Compound	Case	Functional	Remark	Vertical charge transition level above the VBM of amorphous InGaZn₄O₇ (charge 0 → -1) [eV]	Structural relaxation energy after vertical charging, q = 0 to q = -1 [eV]	Vertical charge transition level above the VBM of amorphous InGaZn₄O₇ (charge -1 → 0) [eV]	Structural relaxation energy after vertical charging, q = -1 to q = 0 [eV]	ΔQ (0/-1) [amu^½ Å]
N on O's site near the interface of amorphous HfO2 on amorphous InGaZn4O7	2.9 Å into the amorphous InGaZn4O7 from interface 2, at a site bonded to 1 Ga + 3 Zn	HSE	one site in one model; a metastable level; the glass itself may hold the carrier; this method missed its lab check	3.19	1.43	0.63	1.13	7.4